DFT results

Q: What does r2SCAN give for an extra W atom in amorphous Ir45Ta55 (relaxed from the largest voids, mean over sites) (remark: a learned potential made the glass)?
A: The Bader effective charge of W at the easiest hop's saddle, positive for electron loss is 0.03 e, the Bader volume of W at the saddle point of the lowest-barrier hop is 17.0 Å^3, the magnetic moment of W at the saddle point of the jump with the lowest migration barrier is 0.0 Bohr magnetons and the closest-atom distance from W at the transition state of the lowest-barrier diffusion hop is 2.48 angstrom.

Q: What does r2SCAN give for W on Rh's site at the coherent twin boundary on (111) in Rh (space group Fm-3m)?
A: The Q_Bader(W), site nearest the fault plane is 1.17 e, the nearest-neighbor distance of W on the site nearest the fault plane is 2.662 angstrom, the net atomic charge of W from Bader analysis, far from the fault is 1.18 e, the nearest-neighbor distance of W far from the fault is 2.666 angstrom and the ΔV_rel at a site remote from the fault plane is 1.8 Å^3.

Q: What does r2SCAN give for W on Ti's site in Ti2CN (space group I41/amd) (an ordered alloy)?
A: The W Bader charge is 1.83 e, the μ(W) is 0.0 Bohr magnetons, the relaxation volume is 0.9 Å^3, the nearest W–C separation is 2.06 angstrom and the nearest W–N separation is 2.14 angstrom.

Q: What does r2SCAN give for tungsten in place of an niobium atom in amorphous NbN (mean across local environments, one per site) (remark: a learned potential made the glass)?
A: The net Bader charge of W is 1.30 e, the Bader region volume of the W atom is 14.0 Å^3, the magnetic moment per W atom is 0.0 Bohr magnetons and the nearest-neighbour distance from W is 2.08 angstrom.

Q: What does r2SCAN on r2SCAN+rVV10 geometries give for a surface W atom (bonded to 10 W, and to Si of the adsorbate; 0.1 Å above the adsorbate-free surface's top heavy atom) beside reacted SiH2I2 (split into SiH2 (on W) and 2 × I (on W)) on clean W(110) (0.88 nm⁻² coverage) (remark: other products may be lower)?
A: The initial-state Bader charge of W (no core hole) is 0.08 e and the Bader charge on W in the core-hole state, including the charge of the hole is -0.53 e.

Task: estimate the r2SCAN result for a N–vacancy defect pair (NS–VS) in tungstenite (WS2) (space group P6_3/mmc, hexagonal) (2H polytype, experimental lattice constants, charge state +1).
Answer: average Bader charge of 3 W atoms 1.9 Å from the defect center 1.50 e, average Bader charge of 6 S atoms 3.3 Å from the defect center -0.69 e and average Bader charge of 6 S atoms 3.7 Å from the defect center -0.66 e

Q: What does r2SCAN give for a W atom (bonded to 10 W at 2.64 to 3.26 Å and 2 Hf at 3.27 to 3.60 Å; in the electrode's outer plane) in a stack of monoclinic HfO2(010) between W(110) electrodes (remark: one small model of the interface)?
A: The ground-state atoms-in-molecules (AIM) charge on W is -0.23 e.

Task: estimate the r2SCAN on r2SCAN+rVV10 geometries result for a W atom (in F5W; bonded to 5 F, and to 2 O of the surface) of reacted WF6 (split into F5W (on O and Zr) and F (on Zr)) on bare (-111) surface of monoclinic ZrO2 (0.75 nm⁻² coverage) (remark: other products may be lower; less sure, as electrons probably drifted into a level that the hole pulls down).
Answer: Bader charge on W in the core-hole state, including the charge of the hole 3.08 e and Bader electrons gained by the adsorbate upon core-hole creation (overestimates the charge transfer) 0.66

Q: What does r2SCAN on r2SCAN+rVV10 geometries give for a W atom (in F3W; bonded to 3 F, and to 3 O of the surface) of the adsorbed product of the step O-H* + (O)2WF4* → (O)3WF3* + HF (earlier: WF6 binds at O-H and loses F as HF, then the grafted group loses F as HF to another O-H) on amorphous SiO2 with a surface OH density of 4.1 nm⁻² (0.69 nm⁻² coverage) (remark: one small patch, and a learned potential made the glass; the surface is metastable, as it has a lower form; the product may have lower forms)?
A: The initial-state Bader charge of W (no core hole) is 3.28 e.

Task: estimate the r2SCAN result for a W atom (bonded to 13 W at 2.68 to 3.38 Å; 1.6 Å into the electrode from the electrode's outer plane that the polarization points away from) in a stack of slab of orthorhombic Hf0.5Zr0.5O2 between the (001) faces of two tungsten electrodes, with a further 6.0 O atoms per square nanometre (remark: one small model of the interface; the stack has a lower, rebuilt form).
Answer: ground-state atoms-in-molecules (AIM) charge on W -0.01 e

Task: estimate the r2SCAN result for a N–vacancy defect pair (NSe–VSe) in 2H-WSe2 (2H polytype, at the measured lattice, charge -1, atom: W with 1 N at 1.99 Å and 4 Se at 2.52 to 2.54 Å, 2.0 Å from the defect) (remark: the ground state's spin is unsure).
Answer: ground-state partial charge on tungsten from Bader analysis 1.17 e and change in W Bader charge relative to the perfect crystal 0.07 e

Task: estimate the r2SCAN on r2SCAN+rVV10 geometries result for a W atom (bonded to 4 N, and to 2 O of the surface) of intact adsorbed W(NtBu)2(NMe2)2 on bare α-Al2O3(0001) (coverage 0.73 per nm²).
Answer: initial-state Bader charge of W (no core hole) 2.49 e

Task: estimate the r2SCAN result for interstitial W diffusion in TaTiN2 (space group I4_1/amd, tetragonal) (atomically ordered alloy).
Answer: Bader charge on W at the saddle point 0.71 e, W magnetic moment at the saddle point 0.0 Bohr magnetons, transition-state relaxation volume 24.7 Å^3, minimum W-N distance at the transition state 1.95 angstrom, minimum W-Ti distance at the transition state 2.15 angstrom and minimum W-Ta distance at the transition state 2.49 angstrom

Q: What does r2SCAN give for W diffusing by the vacancy mechanism in ZrN (space group Fm-3m, cubic) (substitutional on the Zr site, paired with V_Zr)?
A: The Bader charge on W at the saddle point is 1.54 e, the W magnetic moment at the saddle point is 0.0 Bohr magnetons, the transition-state relaxation volume is 1.5 Å^3 and the minimum W-N distance at the transition state is 1.94 angstrom.

Q: What does r2SCAN give for cleavage through a sheet of W on Al sites in the (111) plane of Al (space group Fm-3m) (3.63 W per nm² or 1 per 4 primitive cells of the plane, neutral cell, cut between atomic planes 2.30 Å apart, with W in the crystal before cleaving)?
A: The W Bader charge is -2.96 e, the nearest W–Al separation is 2.77 angstrom and the length increase ΔL perpendicular to the sheet is -0.10 angstrom.

Q: What does r2SCAN give for tungsten in place of an zirconium atom in amorphous Zr41Si11N48 (mean across local environments, one per site) (remark: a learned potential made the glass)?
A: The net Bader charge of W is 1.85 e, the Bader region volume of the W atom is 13.3 Å^3, the magnetic moment per W atom is 0.0 Bohr magnetons and the nearest-neighbour distance from W is 1.94 angstrom.